DFT results

- a-InGaO (In:Ga = 1:2), O atom (bonded to 1 In and 2 Ga; 3.47 Å from the defect) at interstitial H (charge -1; as a hydroxyl; nearest metals Ga at 2.4 Å, Ga at 2.6 Å, In at 2.7 Å, Ga at 2.9 Å and In at 2.9 Å): HSE06 on r²SCAN geometries (remark: such values missed their lab check; a learned potential made the glass; metals trap two of the electrons, and in HSE06 such forms are almost never as stable as charge +1; includes a lasting rearrangement of the glass) C_Q (e²qQ/h) of ¹⁷O 6.32 MHz
- amorphous In-Ga-Zn-O (In:Ga:Zn = 1:3:6), O atom (bonded to 1 In and 3 Zn at 1.92 to 2.13 Å), defect-free, quenched sample 5: LAK on r²SCAN geometries (remark: such values missed their lab check; a learned potential made the glass) C_Q (e²qQ/h) of ¹⁷O -1.72 MHz